formula & symmetry & functional & remark & result \\
\hline
strontium gallium sulfide SrGa$_{2}$S$_{4}$ & Cccm & ensemble Monte Carlo (on r2SCAN's valleys corrected by HSE06) & - & percentage fall in electron velocity from its maximum on doubling the field 9 %; peak drift velocity v$_{p}$ of electrons 0.966 10⁷ cm/s; electric field to reach 90% of the maximum electron drift velocity 160 kV/cm; electron mobility parallel to the electric field (Monte Carlo) 86 cm²/(V s); average carrier energy for electrons under a 100 kV/cm applied field 0.064 eV; electron v$_{avg}$ from x = 0 to 50 nm under an applied field of 100 kV/cm 0.65 10⁷ cm/s \\
pyrochlore Lu$_{2}$Ti$_{2}$O$_{7}$ & Fd$\bar{3}$m & ensemble Monte Carlo (on r2SCAN's valleys corrected by HSE06) & with imaginary phonons left out & percentage fall in electron velocity from its maximum on doubling the field 8 %; peak drift velocity v$_{p}$ of electrons 0.67 10⁷ cm/s; electric field to reach 90% of the maximum electron drift velocity 600 kV/cm; electron mobility parallel to the electric field (Monte Carlo) 31 cm²/(V s); average carrier energy for electrons under a 300 kV/cm applied field 0.064 eV; electron v$_{avg}$ from x = 0 to 50 nm under an applied field of 300 kV/cm 0.475 10⁷ cm/s \\
BeGeAsP & Cc & ensemble Monte Carlo (on r2SCAN's valleys corrected by HSE06) & - & percentage fall in electron velocity from its maximum on doubling the field 8 %; peak drift velocity v$_{p}$ of electrons 0.975 10⁷ cm/s; electric field to reach 90% of the maximum electron drift velocity 28 kV/cm; electron mobility parallel to the electric field (Monte Carlo) 730 cm²/(V s); average carrier energy for electrons under a 100 kV/cm applied field 0.247 eV; electron v$_{avg}$ from x = 0 to 50 nm under an applied field of 100 kV/cm 1.25 10⁷ cm/s \\
ZnAlAsS & R3m & ensemble Monte Carlo (on r2SCAN's valleys corrected by HSE06) & - & percentage fall in electron velocity from its maximum on doubling the field 25 %; peak drift velocity v$_{p}$ of electrons 1.591 10⁷ cm/s; electric field to reach 90% of the maximum electron drift velocity 33 kV/cm; electron mobility parallel to the electric field (Monte Carlo) 680 cm²/(V s); electron peak-velocity field 47 kV/cm; average carrier energy for electrons under a 100 kV/cm applied field 0.452 eV \\
MgCdZn2S4 & I-42m & ensemble Monte Carlo (on r2SCAN's valleys corrected by HSE06) & - & percentage fall in electron velocity from its maximum on doubling the field 32 %; peak drift velocity v$_{p}$ of electrons 1.89 10⁷ cm/s; electric field to reach 90% of the maximum electron drift velocity 71 kV/cm; electron mobility parallel to the electric field (Monte Carlo) 380 cm²/(V s); electron peak-velocity field 92 kV/cm; average carrier energy for electrons under a 100 kV/cm applied field 0.518 eV \\
zinc indium sulfide Zn$_{2}$In$_{2}$S$_{5}$ & P6$_{3}$mc & ensemble Monte Carlo (on r2SCAN's valleys corrected by HSE06) & - & percentage fall in electron velocity from its maximum on doubling the field 18 %; peak drift velocity v$_{p}$ of electrons 1.18 10⁷ cm/s; electric field to reach 90% of the maximum electron drift velocity 50 kV/cm; electron mobility parallel to the electric field (Monte Carlo) 360 cm²/(V s); average carrier energy for electrons under a 100 kV/cm applied field 0.208 eV; electron v$_{avg}$ from x = 0 to 50 nm under an applied field of 100 kV/cm 1.37 10⁷ cm/s \\
chalcopyrite CuBSe$_{2}$ & - & ensemble Monte Carlo (on r2SCAN's valleys corrected by HSE06) & - & percentage fall in electron velocity from its maximum on doubling the field 11 %; peak drift velocity v$_{p}$ of electrons 1.12 10⁷ cm/s; electric field to reach 90% of the maximum electron drift velocity 21 kV/cm; electron mobility parallel to the electric field (Monte Carlo) 890 cm²/(V s); average carrier energy for electrons under a 20 kV/cm applied field 0.078 eV; electron v$_{avg}$ from x = 0 to 50 nm under an applied field of 20 kV/cm 0.80 10⁷ cm/s \\
chalcopyrite ZnSiAs$_{2}$ & I$\bar{4}$2d & ensemble Monte Carlo (on r2SCAN's valleys corrected by HSE06) & - & percentage fall in electron velocity from its maximum on doubling the field 7 %; peak drift velocity v$_{p}$ of electrons 0.78 10⁷ cm/s; electric field to reach 90% of the maximum electron drift velocity 51 kV/cm; electron mobility parallel to the electric field (Monte Carlo) 290 cm²/(V s); average carrier energy for electrons under a 100 kV/cm applied field 0.228 eV; electron v$_{avg}$ from x = 0 to 50 nm under an applied field of 100 kV/cm 0.93 10⁷ cm/s \\
zircon-type LuVO4 & I41/amd & ensemble Monte Carlo (on r2SCAN's valleys corrected by HSE06) & - & percentage fall in electron velocity from its maximum on doubling the field 23 %; peak drift velocity v$_{p}$ of electrons 1.15 10⁷ cm/s; electric field to reach 90% of the maximum electron drift velocity 990 kV/cm; electron mobility parallel to the electric field (Monte Carlo) 28 cm²/(V s); electron peak-velocity field 1600 kV/cm; average carrier energy for electrons under a 300 kV/cm applied field 0.058 eV \\
silver magnesium aluminum telluride AgMg$_{2}$AlTe$_{4}$ & I$\bar{4}$2m & ensemble Monte Carlo (on r2SCAN's valleys corrected by HSE06) & - & percentage fall in electron velocity from its maximum on doubling the field 24 %; peak drift velocity v$_{p}$ of electrons 1.40 10⁷ cm/s; electric field to reach 90% of the maximum electron drift velocity 23 kV/cm; electron mobility parallel to the electric field (Monte Carlo) 760 cm²/(V s); electron peak-velocity field 32 kV/cm; average carrier energy for electrons under a 20 kV/cm applied field 0.076 eV \\
gallium nitride GaN & - & ensemble Monte Carlo (on r2SCAN's valleys corrected by HSE06) & - & percentage fall in electron velocity from its maximum on doubling the field 36 %; peak drift velocity v$_{p}$ of electrons 3.24 10⁷ cm/s; electric field to reach 90% of the maximum electron drift velocity 130 kV/cm; electron mobility parallel to the electric field (Monte Carlo) 2200 cm²/(V s); electron peak-velocity field 190 kV/cm; average carrier energy for electrons under a 300 kV/cm applied field 1.472 eV \\
Ag2MgGeS4 & I-4 & ensemble Monte Carlo (on r2SCAN's valleys corrected by HSE06) & - & percentage fall in electron velocity from its maximum on doubling the field 27 %; peak drift velocity v$_{p}$ of electrons 1.57 10⁷ cm/s; electric field to reach 90% of the maximum electron drift velocity 52 kV/cm; electron mobility parallel to the electric field (Monte Carlo) 390 cm²/(V s); electron peak-velocity field 72 kV/cm; average carrier energy for electrons under a 100 kV/cm applied field 0.352 eV \\
PbSbO$_{2}$Cl & I4mm & ensemble Monte Carlo (on r2SCAN's valleys corrected by HSE06) & - & percentage fall in electron velocity from its maximum on doubling the field 27 %; peak drift velocity v$_{p}$ of electrons 1.23 10⁷ cm/s; electric field to reach 90% of the maximum electron drift velocity 400 kV/cm; electron mobility parallel to the electric field (Monte Carlo) 49 cm²/(V s); electron peak-velocity field 530 kV/cm; average carrier energy for electrons under a 100 kV/cm applied field 0.044 eV \\
silver magnesium indium telluride AgMg$_{2}$InTe$_{4}$ & I$\bar{4}$2m & ensemble Monte Carlo (on r2SCAN's valleys corrected by HSE06) & - & percentage fall in electron velocity from its maximum on doubling the field 20 %; peak drift velocity v$_{p}$ of electrons 1.16 10⁷ cm/s; electric field to reach 90% of the maximum electron drift velocity 18 kV/cm; electron mobility parallel to the electric field (Monte Carlo) 750 cm²/(V s); average carrier energy for electrons under a 20 kV/cm applied field 0.106 eV; electron v$_{avg}$ from x = 0 to 50 nm under an applied field of 20 kV/cm 0.93 10⁷ cm/s \\
Ag$_{2}$BeGeS$_{4}$ & I$\bar{4}$ & ensemble Monte Carlo (on r2SCAN's valleys corrected by HSE06) & - & percentage fall in electron velocity from its maximum on doubling the field 19 %; peak drift velocity v$_{p}$ of electrons 1.34 10⁷ cm/s; electric field to reach 90% of the maximum electron drift velocity 43 kV/cm; electron mobility parallel to the electric field (Monte Carlo) 480 cm²/(V s); average carrier energy for electrons under a 20 kV/cm applied field 0.052 eV; electron v$_{avg}$ from x = 0 to 50 nm under an applied field of 20 kV/cm 0.64 10⁷ cm/s \\
chalcopyrite-type BeSiP$_{2}$ & - & ensemble Monte Carlo (on r2SCAN's valleys corrected by HSE06) & - & percentage fall in electron velocity from its maximum on doubling the field 7 %; peak drift velocity v$_{p}$ of electrons 1.398 10⁷ cm/s; electric field to reach 90% of the maximum electron drift velocity 47 kV/cm; electron mobility parallel to the electric field (Monte Carlo) 1000 cm²/(V s); average carrier energy for electrons under a 100 kV/cm applied field 0.160 eV; electron v$_{avg}$ from x = 0 to 50 nm under an applied field of 100 kV/cm 1.50 10⁷ cm/s \\
Ag$_{2}$ZnSiSe$_{4}$ & I$\bar{4}$ & ensemble Monte Carlo (on r2SCAN's valleys corrected by HSE06) & - & percentage fall in electron velocity from its maximum on doubling the field 32 %; peak drift velocity v$_{p}$ of electrons 1.73 10⁷ cm/s; electric field to reach 90% of the maximum electron drift velocity 21 kV/cm; electron mobility parallel to the electric field (Monte Carlo) 870 cm²/(V s); electron peak-velocity field 27 kV/cm; average carrier energy for electrons under a 100 kV/cm applied field 0.817 eV \\
InSiO$_{3}$ & P$\bar{3}$1m & ensemble Monte Carlo (on r2SCAN's valleys corrected by HSE06) & - & percentage fall in electron velocity from its maximum on doubling the field 32 %; peak drift velocity v$_{p}$ of electrons 2.06 10⁷ cm/s; electric field to reach 90% of the maximum electron drift velocity 230 kV/cm; electron mobility parallel to the electric field (Monte Carlo) 220 cm²/(V s); electron peak-velocity field 360 kV/cm; average carrier energy for electrons under a 100 kV/cm applied field 0.061 eV \\
zinc beryllium oxide ZnBeO$_{2}$ & I$\bar{4}$2d & ensemble Monte Carlo (on r2SCAN's valleys corrected by HSE06) & - & percentage fall in electron velocity from its maximum on doubling the field 30 %; peak drift velocity v$_{p}$ of electrons 2.47 10⁷ cm/s; electric field to reach 90% of the maximum electron drift velocity 540 kV/cm; electron mobility parallel to the electric field (Monte Carlo) 230 cm²/(V s); electron peak-velocity field 730 kV/cm; average carrier energy for electrons under a 300 kV/cm applied field 0.098 eV \\
chalcopyrite AgAlSe$_{2}$ & - & ensemble Monte Carlo (on r2SCAN's valleys corrected by HSE06) & - & percentage fall in electron velocity from its maximum on doubling the field 30 %; peak drift velocity v$_{p}$ of electrons 2.00 10⁷ cm/s; electric field to reach 90% of the maximum electron drift velocity 30 kV/cm; electron mobility parallel to the electric field (Monte Carlo) 800 cm²/(V s); electron peak-velocity field 39 kV/cm; average carrier energy for electrons under a 100 kV/cm applied field 0.969 eV \\
defect chalcopyrite CdGa$_{2}$Te$_{4}$ & I$\bar{4}$ & ensemble Monte Carlo (on r2SCAN's valleys corrected by HSE06) & - & percentage fall in electron velocity from its maximum on doubling the field 9 %; peak drift velocity v$_{p}$ of electrons 0.46 10⁷ cm/s; electric field to reach 90% of the maximum electron drift velocity 29 kV/cm; electron mobility parallel to the electric field (Monte Carlo) 220 cm²/(V s); average carrier energy for electrons under a 20 kV/cm applied field 0.071 eV; electron v$_{avg}$ from x = 0 to 50 nm under an applied field of 20 kV/cm 0.33 10⁷ cm/s \\
cesium magnesium telluride Cs$_{2}$Mg$_{2}$Te$_{3}$ & C2/m & ensemble Monte Carlo (on r2SCAN's valleys corrected by HSE06) & - & percentage fall in electron velocity from its maximum on doubling the field 15 %; peak drift velocity v$_{p}$ of electrons 0.85 10⁷ cm/s; electric field to reach 90% of the maximum electron drift velocity 82 kV/cm; electron mobility parallel to the electric field (Monte Carlo) 110 cm²/(V s); average carrier energy for electrons under a 100 kV/cm applied field 0.216 eV; electron v$_{avg}$ from x = 0 to 50 nm under an applied field of 100 kV/cm 0.95 10⁷ cm/s \\
defect chalcopyrite HgGa2Te4 & I-4 & ensemble Monte Carlo (on r2SCAN's valleys corrected by HSE06) & - & percentage fall in electron velocity from its maximum on doubling the field 18 %; peak drift velocity v$_{p}$ of electrons 0.81 10⁷ cm/s; electric field to reach 90% of the maximum electron drift velocity 15 kV/cm; electron mobility parallel to the electric field (Monte Carlo) 670 cm²/(V s); average carrier energy for electrons under a 20 kV/cm applied field 0.122 eV; electron v$_{avg}$ from x = 0 to 50 nm under an applied field of 20 kV/cm 0.83 10⁷ cm/s \\
barium magnesium telluride BaMgTe$_{2}$ & Pnma & ensemble Monte Carlo (on r2SCAN's valleys corrected by HSE06) & - & percentage fall in electron velocity from its maximum on doubling the field 29 %; peak drift velocity v$_{p}$ of electrons 0.62 10⁷ cm/s; electric field to reach 90% of the maximum electron drift velocity 120 kV/cm; electron mobility parallel to the electric field (Monte Carlo) 51 cm²/(V s); electron peak-velocity field 150 kV/cm; average carrier energy for electrons under a 100 kV/cm applied field 0.085 eV \\